Calculated properties

compound & symmetry & case & functional & remark & result \\
\hline
Ta5AgIn4 & P4/mmm, #123 & at 4 GPa & r²SCAN & doubtful & reflectance at 589 nm 54.11 %; refractive index at 589 nm 2.432; extinction coefficient at 589 nm 3.070 \\
In5Sn2 & C2/m & - & GAM & - & volume 27.5 Å³/atom \\
Gd2Ag2In & P4/mbm, #127 & on the lattice of Gd2Ni2In & HSEsol & - & calculated band gap 0.00 eV \\
LiMgCoPb & F-43m, #216 & on the lattice of LiMgPtPb & GGA-PBEsol & - & bulk modulus 36 GPa \\